DFT results

* Sr3Tl2Pb (Cmmm): DFT (r2SCAN) ΔH_f -0.57 eV/atom
* Bi2CuSbS5 (Cmc21): DFT (r2SCAN) electronic band gap at the r2SCAN level without SOC 0.75 eV